Calculated properties

Task: estimate the PBE result for B1 yttrium monoselenide.
Answer: density of states within about 0.2 eV of the Fermi level 0.520 states/eV per atom and mean Fermi velocity 8.138 10⁵ m/s

Task: estimate the r2SCAN result for rock-salt argentous fluoride (+1% isotropic strain within the (110) plane) (remark: doubtful).
Answer: density of states within about 0.2 eV of the Fermi level 0.093 states/eV per atom

Q: What does LDA give for VZrS2Se2 (space group P3m1) (at the lattice parameters of HfZrS2Se2)?
A: The density of states within about 0.2 eV of the Fermi level is 0.540 states/eV per atom, the spin polarisation near the Fermi level is 85.75 % and the largest spin moment on one atom is 1.158 μB.

Q: What does PBEsol give for purple plague (AuAl2) (space group Fm-3m) (-1.5% uniaxial strain along [001])?
A: The density of states within about 0.2 eV of the Fermi level is 0.302 states/eV per atom, the mean Fermi velocity is 10.77 10⁵ m/s, the energy relative to the unstrained cell is 0.997 meV/atom and the uniaxial stress, positive in tension is -1.173 GPa.

Task: estimate the PBEsol result for rutile niobium(IV) oxide (at a pressure of 6 GPa).
Answer: density of states within about 0.2 eV of the Fermi level 0.480 states/eV per atom and enthalpy relative to the fluorite structure -124.0 meV/atom

Q: What does r2SCAN give for CaHfH6 (space group R-3m)?
A: The density of states within about 0.2 eV of the Fermi level is 0.053 states/eV per atom.

Task: estimate the PBEsol result for AuGaTe2 (space group P4/nmm) (remark: doubtful).
Answer: density of states within about 0.2 eV of the Fermi level 0.372 states/eV per atom

Task: estimate the PBEsol result for ScInTe2H2 (space group Pmm2) (at the lattice parameters of ScGaTe2H2) (remark: doubtful: the k-mesh, or the interpolation on it, may be too coarse).
Answer: density of states within about 0.2 eV of the Fermi level 0.203 states/eV per atom

Q: What does PW91 give for Zr4CoAu (space group I422) ([100]–[001] shear strain: +1.2%)?
A: The density of states within about 0.2 eV of the Fermi level is 1.300 states/eV per atom.

Task: estimate the PBE result for MnPtNi2 (space group Pmm2).
Answer: density of states within about 0.2 eV of the Fermi level 1.048 states/eV per atom, mean Fermi velocity 2.429 10⁵ m/s, spin polarisation near the Fermi level -14.53 % and largest spin moment on one atom 3.413 μB

Q: What does LDA give for FeNiB (space group Fmmm) (-1% isotropic strain within the (010) plane)?
A: The density of states within about 0.2 eV of the Fermi level is 0.781 states/eV per atom, the spin polarisation near the Fermi level is -22.16 % and the largest spin moment on one atom is 1.935 μB.

Q: What does PBE give for AgCuS2 (space group P2_1/c) (+1.5% biaxial strain parallel to (001), zero out-of-plane strain)?
A: The density of states within about 0.2 eV of the Fermi level is 0.402 states/eV per atom, the energy relative to the unstrained cell is 3.042 meV/atom and the mean in-plane stress, positive in tension is 1.705 GPa.